Calculated properties

- Ti-Ta-Nb-Al compound TiTaNbAl9 (#8): LDA (remark: doubtful: it includes the strain energy of another functional's geometry) energy of mixing ΔE_mix (reference states: TiNb2Al9 and TiTa2Al9, both in space group C2/m) -0.253 meV atom⁻¹